DFT results

We ran HSE06+SOC on the InAs/In₀.₆₂₅Al₀.₃₇₅As₀.₈₁₂₅Sb₀.₁₈₇₅ heterojunction, strained to In₀.₈₁Al₀.₁₉As (001) and found that its conduction band discontinuity ΔEc (positive if higher in In₀.₆₂₅Al₀.₃₇₅As₀.₈₁₂₅Sb₀.₁₈₇₅) is 0.515 eV, its calculated bandgap of InAs is 0.313 eV and its calculated bandgap of In₀.₆₂₅Al₀.₃₇₅As₀.₈₁₂₅Sb₀.₁₈₇₅ is 0.801 eV.

We ran HSE06+SOC on the In₀.₆₂₅Ga₀.₃₇₅As₀.₆₈₇₅P₀.₃₁₂₅/Al₀.₇₅In₀.₂₅As heterojunction, strained to InP (001) and found that its conduction band discontinuity ΔEc (positive if higher in Al0.75In0.25As) is 0.724 eV, its valence band discontinuity ΔEv (positive if higher in In₀.₆₂₅Ga₀.₃₇₅As₀.₆₈₇₅P₀.₃₁₂₅) is 0.220 eV, its calculated bandgap of In₀.₆₂₅Ga₀.₃₇₅As₀.₆₈₇₅P₀.₃₁₂₅ is 0.810 eV and its calculated bandgap of Al0.75In0.25As is 1.75 eV.